[r²SCAN] AlInP2 (P-4m2), under 2 GPa pressure: unit-cell edge length a = 3.982 Å, unit-cell edge length c = 5.642 Å, crystallographic density D_x = 3.782 g/cm^3, mean NN distance = 2.405 Å, ⟨d⟩ from the P site to its 4 NNs = 2.442 Å